At the r2SCAN+rVV10 level, CuCd2InSe4 in Cm shows an In 5p orbital occupancy per atom of 1.6, a Se 4p orbital occupancy per atom of 4.9 and an occupied Se 4p band center relative to the Fermi level of -3.29 eV.
At the DFT (r2SCAN) level, Bi2NbHf6 in P-62m, No. 189 shows a Hf 5d orbital occupancy per atom of 3.0, an occupied Hf 5d band center relative to the Fermi level of -1.90 eV, a Nb 4d orbital occupancy per atom of 4.5, an occupied Nb 4d band center relative to the Fermi level of -2.04 eV, a Bi 6s orbital occupancy per atom of 1.5 and an occupied Bi 6s band center relative to the Fermi level of -12.03 eV.
At the DFT (r2SCAN) level, CuNi2 in I4/mmm, No. 139 shows a Ni 3d orbital occupancy per atom of 8.8, an occupied Ni 3d band center relative to the Fermi level of -2.15 eV, a Cu 3d orbital occupancy per atom of 9.8 and an occupied Cu 3d band center relative to the Fermi level of -2.97 eV.
According to r2SCAN+rVV10, SnRb4GeTe6 in P1, No. 1 has a Rb 4p orbital occupancy per atom of 6.0, a centre of gravity of the occupied Rb 4p states with respect to the top of the valence band of -10.75 eV, a Sn 5s orbital occupancy per atom of 1.3, a centre of gravity of the occupied Sn 5s states with respect to the top of the valence band of -7.58 eV, a Sn 5p orbital occupancy per atom of 2.3 and a Ge 4s orbital occupancy per atom of 1.4.
According to r2SCAN+rVV10, C3H4EuN4O3 in P21/c has an O 2p orbital occupancy per atom of 4.5, a centre of gravity of the occupied O 2p states with respect to the top of the valence band of -7.96 eV, a N 2p orbital occupancy per atom of 3.2, a centre of gravity of the occupied N 2p states with respect to the top of the valence band of -6.74 eV, a H 1s orbital occupancy per atom of 0.2 and a centre of gravity of the occupied H 1s states with respect to the top of the valence band of -10.16 eV.
According to r2SCAN+rVV10, Sc2IBr2 in C2/m, No. 12 has a Sc 3d orbital occupancy per atom of 1.8, a centre of gravity of the occupied Sc 3d states with respect to the top of the valence band of -1.97 eV, an I 5p orbital occupancy per atom of 5.3, a centre of gravity of the occupied I 5p states with respect to the top of the valence band of -4.12 eV, a Br 4p orbital occupancy per atom of 5.4 and a centre of gravity of the occupied Br 4p states with respect to the top of the valence band of -4.60 eV.
At the DFT (r2SCAN) level, RhAg3Cl6 in P21/c, No. 14 shows an Ag 4d orbital occupancy per atom of 9.9, a centre of gravity of the occupied Ag 4d states with respect to the top of the valence band of -2.11 eV, a Rh 4d orbital occupancy per atom of 7.6, a centre of gravity of the occupied Rh 4d states with respect to the top of the valence band of -2.41 eV, a Cl 3p orbital occupancy per atom of 5.4 and a centre of gravity of the occupied Cl 3p states with respect to the top of the valence band of -3.27 eV.
At the r2SCAN+rVV10 level, PuBr3Cl in Imma, No. 74 shows a Pu 6d orbital occupancy per atom of 2.2, a Pu 5f orbital occupancy per atom of 5.0, a centre of gravity of the occupied Pu 5f states with respect to the top of the valence band of -1.09 eV, a Br 4p orbital occupancy per atom of 5.2, a centre of gravity of the occupied Br 4p states with respect to the top of the valence band of -1.45 eV and a Cl 3p orbital occupancy per atom of 5.2.
According to r2SCAN+rVV10, CeK3P2 in Ibam, No. 72 has a K 3p orbital occupancy per atom of 6.0, a centre of gravity of the occupied K 3p states with respect to the top of the valence band of -15.39 eV, a Ce 5d orbital occupancy per atom of 2.1, a Ce 4f orbital occupancy per atom of 1.2, a centre of gravity of the occupied Ce 4f states with respect to the top of the valence band of -0.19 eV and a P 3p orbital occupancy per atom of 4.3.
According to DFT (r2SCAN), CoNi2 in Cmcm has a Co 3d orbital occupancy per atom of 7.7, an occupied Co 3d band center relative to the Fermi level of -3.07 eV, a Ni 3d orbital occupancy per atom of 8.8 and an occupied Ni 3d band center relative to the Fermi level of -2.46 eV.
At the r2SCAN+rVV10 level, LaSb3S6 in P21/m, No. 11 shows a La 5d orbital occupancy per atom of 1.8, a La 4f orbital occupancy per atom of 0.2, a centre of gravity of the occupied La 4f states with respect to the top of the valence band of -1.73 eV, a Sb 5s orbital occupancy per atom of 1.9, a centre of gravity of the occupied Sb 5s states with respect to the top of the valence band of -8.24 eV and a Sb 5p orbital occupancy per atom of 2.4.
At the DFT (r2SCAN) level, PaBiLi2O6 in R-3, No. 148 shows a Pa 5f orbital occupancy per atom of 1.5, a centre of gravity of the occupied Pa 5f states with respect to the top of the valence band of -1.61 eV, an O 2p orbital occupancy per atom of 4.8 and a centre of gravity of the occupied O 2p states with respect to the top of the valence band of -1.84 eV.
At the DFT (r2SCAN) level, Cu2Ba in I41/amd, No. 141 shows a Ba 5p orbital occupancy per atom of 6.0, an occupied Ba 5p band center relative to the Fermi level of -13.89 eV, a Cu 3d orbital occupancy per atom of 9.9 and an occupied Cu 3d band center relative to the Fermi level of -2.93 eV.
According to r2SCAN+U, WGaSr2O6 in P21/c, No. 14 has a Ga 4s orbital occupancy per atom of 0.5, a centre of gravity of the occupied Ga 4s states with respect to the top of the valence band of -8.61 eV, a Ga 4p orbital occupancy per atom of 0.7, a centre of gravity of the occupied Ga 4p states with respect to the top of the valence band of -6.26 eV, a W 5d orbital occupancy per atom of 3.3 and a centre of gravity of the occupied W 5d states with respect to the top of the valence band of -5.51 eV.
At the DFT (r2SCAN) level, TlTi2C MAX phase shows a Ti 3d orbital occupancy per atom of 2.8, an occupied Ti 3d band center relative to the Fermi level of -2.23 eV, a Tl 6s orbital occupancy per atom of 1.3, an occupied Tl 6s band center relative to the Fermi level of -6.54 eV, a Tl 6p orbital occupancy per atom of 2.2 and a C 2p orbital occupancy per atom of 3.4.
At the DFT (r2SCAN) level, Al3Tb2Ge4 in Cmce, No. 64 shows a Tb 5d orbital occupancy per atom of 2.2, an occupied Tb 5d band center relative to the Fermi level of -3.35 eV, an Al 3p orbital occupancy per atom of 1.9, an occupied Al 3p band center relative to the Fermi level of -5.34 eV, a Ge 4s orbital occupancy per atom of 1.3 and an occupied Ge 4s band center relative to the Fermi level of -8.93 eV.
At the r2SCAN+rVV10 level, Al2EuTe4 in P4/nbm, No. 125 shows a Eu 5d orbital occupancy per atom of 1.3, a Eu 4f orbital occupancy per atom of 7.0, a centre of gravity of the occupied Eu 4f states with respect to the top of the valence band of -0.08 eV, an Al 3p orbital occupancy per atom of 1.8, a Te 5s orbital occupancy per atom of 1.7 and a centre of gravity of the occupied Te 5s states with respect to the top of the valence band of -11.86 eV.
According to DFT (r2SCAN), RbPtWO6 in Imma has an O 2p orbital occupancy per atom of 4.8 and an occupied O 2p band center relative to the Fermi level of -3.15 eV.
According to DFT (r2SCAN), Pd2SbTe3 in P-3m1, No. 164 has a Pd 4d orbital occupancy per atom of 9.2, an occupied Pd 4d band center relative to the Fermi level of -3.66 eV, a Sb 5s orbital occupancy per atom of 1.8, an occupied Sb 5s band center relative to the Fermi level of -9.02 eV, a Sb 5p orbital occupancy per atom of 3.1 and an occupied Sb 5p band center relative to the Fermi level of -2.97 eV.
According to DFT (r2SCAN), AgGa2O6P in C2/c, No. 15 has a P 3p orbital occupancy per atom of 1.1, a centre of gravity of the occupied P 3p states with respect to the top of the valence band of -6.28 eV, an O 2p orbital occupancy per atom of 5.0 and a centre of gravity of the occupied O 2p states with respect to the top of the valence band of -3.51 eV.
According to r2SCAN+U, VCr2AlO6 in R3, No. 146 has an Al 3p orbital occupancy per atom of 0.6, a centre of gravity of the occupied Al 3p states with respect to the top of the valence band of -5.71 eV, a Cr 3d orbital occupancy per atom of 4.1, a centre of gravity of the occupied Cr 3d states with respect to the top of the valence band of -2.96 eV, a V 3d orbital occupancy per atom of 3.1 and a centre of gravity of the occupied V 3d states with respect to the top of the valence band of -2.30 eV.
At the DFT (r2SCAN) level, CoFeScSi2 in I-4m2, No. 119 shows a Sc 3d orbital occupancy per atom of 1.9, an occupied Sc 3d band center relative to the Fermi level of -2.26 eV, a Fe 3d orbital occupancy per atom of 7.1, an occupied Fe 3d band center relative to the Fermi level of -1.64 eV, a Co 3d orbital occupancy per atom of 8.0 and an occupied Co 3d band center relative to the Fermi level of -1.98 eV.
At the DFT (r2SCAN) level, AlPd6Mg in P4/mmm, No. 123 shows a Pd 4d orbital occupancy per atom of 9.4, an occupied Pd 4d band center relative to the Fermi level of -2.71 eV, an Al 3p orbital occupancy per atom of 2.0 and an occupied Al 3p band center relative to the Fermi level of -3.84 eV.
According to DFT (r2SCAN), Zr5Sc5Sb6 in Amm2, No. 38 has a Sb 5p orbital occupancy per atom of 3.7 and an occupied Sb 5p band center relative to the Fermi level of -3.62 eV.